Calculated properties

A Ga atom (neighbours O at 1.81, 1.85, 1.85 and 1.86 Å; nearest metal Zn at 2.69 Å; 2.07 Å from the defect) at an O vacancy (charge +2; the missing O was bonded to 3 Ga and 1 Zn; nearest metals Ga at 2.1 Å, Zn at 2.3 Å, Ga at 2.4 Å, Ga at 2.4 Å and Ga at 3.1 Å) in underdense amorphous InGaZnO4 of density 5.53 g/cm³ was studied in LAK ΔSCF on r2SCAN geometries (remark: not checked against measurements; a learned potential made the glass; without the cell's charged background, about 0.2 eV higher per unit of positive charge), where its Ga 2p XPS binding energy shift vs. the mean over Ga atoms in the defect-free film equals 0.57 eV.